First-principles data

PBEsol (partly with r2SCAN force constants) + T-matrix and Boltzmann transport run on 3C-carborundum [#216], P interstitial, 1×10²⁰ cm⁻³ of defects in the +5 charge state, neglecting phonon-carrier scattering (remark: the same calculation in r2SCAN missed its lab check on dopants that give free carriers; the defect's scattering is probably a little low; may not be converged in the phonon mesh) finished: lattice thermal conductivity (T = 300 K, boundary mean free path Λ_b = 20 nm) = 24.4 W m⁻¹ K⁻¹, lattice thermal conductivity (T = 300 K, boundary mean free path Λ_b = 100 nm) = 46.0 W m⁻¹ K⁻¹, lattice thermal conductivity (T = 300 K, boundary mean free path Λ_b = 1000 nm) = 71.4 W m⁻¹ K⁻¹